{"compound": "NaSrTlCl6", "space_group": "P312", "method": "MACE-MPA-0 (machine-learned potential)", "lowest optical phonon at the zone centre (negative if imaginary) [cm⁻¹]": 30.72}
{"compound": "Ca2ZnAs2", "space_group": "Cmc21", "method": "r2SCAN+D3(BJ)", "mean electronic relative permittivity": 9.191, "long-wavelength refractive index (mean over directions)": 3.032}
{"compound": "chalcopyrite CuGaS2", "space_group": "I-42d", "method": "r2SCAN0", "computed band gap [eV]": 3.11, "measured": "band gap = 2.4 eV (chalcopyrite, direct)"}
{"compound": "Na2HfTeO6", "space_group": "R-3", "method": "DFT-r2SCAN", "hole mass (harmonic mean over directions) [m_e]": 3.042}
{"compound": "Na2Ga2OSe3", "space_group": "C2", "system": "uniaxial ε_[010] = +1%, ε_⊥ = 0", "method": "TASK", "computed band gap [eV]": 3.42}
{"compound": "Li2BiSbSe4", "space_group": "P2/m", "system": "cell parameters taken from Li2BiSbS4", "method": "HISS+SOC", "computed smallest direct gap [eV]": 0.676}
{"compound": "Mn3ZnS2Te2", "space_group": "R3m", "method": "DFT-HSE06", "remark": "not the ground state", "formation energy [eV/atom]": -0.86}
{"compound": "CaMg2BiAs", "space_group": "P3m1", "method": "DFT-r2SCAN", "formation energy [eV/atom]": -0.88}